DFT results

Q: What does r²SCAN give for In2Al2Sb3As [P-4m2]?
A: The conduction-band effective mass is 0.06 m0.

Task: estimate the r²SCAN result for Sr4AsBiO [I4mm].
Answer: conduction-band effective mass 0.26 m0